{"compound": "C7H5Cl5OTi", "space_group": "P-1", "method": "r²SCAN", "r2SCAN band gap before spin-orbit correction [eV]": 2.28}
{"compound": "cesium lanthanum bismuth selenide (Cs₂LaBiSe₄)", "space_group": "No. 10", "method": "r²SCAN", "r2SCAN band gap before spin-orbit correction [eV]": 2.04}
{"compound": "YBi3Mo2O12", "space_group": "C2/c", "method": "r²SCAN", "r2SCAN band gap before spin-orbit correction [eV]": 3.17}
{"compound": "GaBa₄SbO₈", "space_group": "No. 65", "method": "r²SCAN", "r2SCAN band gap before spin-orbit correction [eV]": 3.37}
{"compound": "H₂SO₄", "space_group": "No. 14", "method": "r²SCAN", "r2SCAN band gap before spin-orbit correction [eV]": 7.08}
{"compound": "NaRhBr4", "space_group": "C2/m", "method": "r²SCAN", "r2SCAN band gap before spin-orbit correction [eV]": 0.97}
{"compound": "barium yttrium tungsten oxide (Ba₃Y₂WO₉)", "space_group": "No. 164", "method": "r²SCAN", "r2SCAN band gap before spin-orbit correction [eV]": 2.94}
{"compound": "cesium sodium magnesium bromide (Cs₃Na₃MgBr₈)", "space_group": "No. 166", "method": "r²SCAN", "r2SCAN band gap before spin-orbit correction [eV]": 4.61}